First-principles data

Q: What does r²SCAN-D4//ωB97X-D3(BJ) give for the process RhH<sub>2</sub>Cl(g) + e⁻ → RhHCl⁺(g, rearranged) + H(g) + 2e⁻ (remark: not checked against measurements; a species has a lower, rearranged form)?
A: The E<sub>th</sub> (thermochemical, 0 K) is 11.16 eV.

Task: estimate the PBEsol result for antipolar orthorhombic (Pbca) HfO2 with Gd on 12.5% of the cation sites and Nb on 12.5% of the cation sites (stress-free, one quasi-random Hf24Gd4Nb4O64 cell) (remark: not checked against measurements).
Answer: ΔE vs. Pca2_1 -10.6 meV per formula unit

Task: estimate the PBEsol on r²SCAN+rVV10 geometries result for the Pt(111)/w-Al<sub>0.67</sub>Sc<sub>0.33</sub>N(0001)/Pt(111) capacitor in short circuit (8 cation planes thick, ordered alloy with zigzag chains of the rarer cation, at +2% biaxial strain, fcc Pt strained to fit the film, abrupt single-domain model) (remark: the same calculation in r2SCAN+rVV10 missed its lab check; includes any change in the interface's bonding).
Answer: change in electron barrier height on polarisation reversal (pointing away from the electrode minus towards it) -0.10 eV

Task: estimate the transition-state theory on rev-vdW-DF2//r²SCAN+rVV10 result for the reaction BuPO3H2 → O2P(OH)Bu* + H* (by O-H scission, on the surface's metal atoms; BuPO3H2 = butylphosphonic acid) on bare cubic TaN(100), distorted (1.54 nm² cell, gas at 10 Pa) (remark: this method missed its lab check on sticking probabilities; a structure isn't fully relaxed; its electronic state is in doubt; the adsorbed molecule has all but reacted; the ideal slab's distortion is peculiar to this cell; with estimated vibrations).
Answer: common logarithm of the forward reaction rate coefficient (per second, from the adsorbed state) at 250 °C 6.3

Task: estimate the transition-state theory with Eckart tunneling on ωB97M-V//ωB97X-D3(BJ) result for the gas-phase reaction CH3C(O)OH + Si(OCH3)(OSiH3)3 → CH3OH + Si(OSiH3)3(OC(O)(CH3)) (second reactant: a molecular model of a methoxy group; surface modeled: silica) (remark: not checked against measurements).
Answer: log₁₀ reaction probability per collision (100 °C, high-pressure limit) -11.9, log₁₀ reaction probability per collision (200 °C, high-pressure limit) -11.1, log₁₀ reaction probability per collision (300 °C, high-pressure limit) -10.5 and log₁₀ reaction probability per collision (400 °C, high-pressure limit) -10.1

Q: What does scalar-relativistic PBE0 give for a single gas-phase pair of neutral C and Bi atoms (lowest electronic state found, relative to the separate atoms) (remark: not checked against measurements)?
A: The two-body interaction energy at 0.5 Å separation is 830.0 eV, the two-body interaction energy at 0.6 Å separation is 471.1 eV and the two-body interaction energy at 0.7 Å separation is 277.5 eV.

Q: What does rev-vdW-DF2 give for the reaction CHNH2* → NH2* + CH* on Mo/Si-terminated tetragonal MoSi2(110) (remark: this method missed its lab check)?
A: The activation energy (E<sub>a</sub>) relative to the adsorbed reactant state is 0.51 eV.

Q: What does HSE06 give for an O dangling bond (backed by one Si) with added H near the interface of SiO2 on Si0.75Ge0.25(001) strained to Si (5.4 Å into the amorphous SiO2 from interface 1) (remark: one site in one model; a lower structure may be missing; this method missed its lab check)?
A: The binding energy (positive if bound) relative to interstitial H 5.4 Å into the amorphous SiO2 (Fermi level at the VBM of Si0.75Ge0.25) is 4.21 eV, the binding energy (positive if bound) relative to interstitial H 5.4 Å into the amorphous SiO2 (Fermi level at mid-gap of Si0.75Ge0.25) is 4.21 eV and the binding energy (positive if bound) relative to interstitial H 5.4 Å into the amorphous SiO2 (Fermi level at the CBM of Si0.75Ge0.25) is 3.45 eV.